Computed values

DFT (PBEsol) run on BrF6Rb2Te [Fm-3m] finished: V/N = 23.9 A^3/atom
PET-OMat-S (machine-learned potential) run on anti-Ruddlesden–Popper As2Ca4O [I4/mmm] finished: V/N = 23.1 A^3/atom
DFT-LDA run on AgAu2Sn [Pmm2], +3.6% uniaxial deformation along [010] (remark: doubtful: the k-mesh, or the interpolation on it, may be too coarse) finished: E_strained − E_unstrained = 3.793 meV atom⁻¹, σ_uniaxial (tensile > 0) = 1.405 GPa
MACE-MPA-0 (machine-learned potential) run on NbS4Sn [C2/m] (remark: doubtful: it includes the strain energy of another functional's geometry) finished: heat of formation = -0.61 eV atom⁻¹